Simulation summary

HfZrMoAu (F-43m) by HSE06 -> lowest optical phonon at the zone centre (negative if imaginary) 121.2 cm⁻¹